Calculated properties

europium orthoarsenate (EuAsO₄) in #63; DFT (r2SCAN); magnetic moment 1.00 μ_B/atom
TaNa₃Se₄ in #31; r2SCAN+rVV10; magnetic moment 0.00 μ_B/atom
RuCsO₄ in #88; DFT (PBE); magnetic moment 0.17 μ_B/atom
FeRa₂O₄ in #12; DFT (r2SCAN); magnetic moment 0.00 μ_B/atom